DFT results

Formula	Symmetry	System	Method	Result
GaPd<sub>2</sub>MgSr	I-4m2	Al dopant on a Ga site, 1 in 5	PET-OMat-S (machine-learned potential)	substitution energy E<sub>sub</sub> -0.10 eV
BiScTe<sub>3</sub>	-	neutral vacant Sc site in a sheet, 35-atom cell	r²SCAN	computed width of the largest electronic gap close to E<sub>F</sub> 1.103 eV; computed energy gap between occupied and unoccupied states 0.210 eV
HfZnCu<sub>2</sub>S<sub>4</sub>	P-42m	-	LDA	C44 22.26 GPa; ν<sub>VRH</sub> 0.406; longitudinal wave velocity of the polycrystalline aggregate 4.754 km s⁻¹; transverse sound velocity v<sub>t</sub> of the polycrystalline aggregate 1.895 km s⁻¹; elastic Debye temperature θ<sub>D</sub> 241.0 K
Y3Rh2Sn	P4/mmm	(110) surface, 9.5 Å film	HISS	D(E) averaged from about 0.2 eV below to about 0.2 eV above E<sub>F</sub> 0.585 states/eV per atom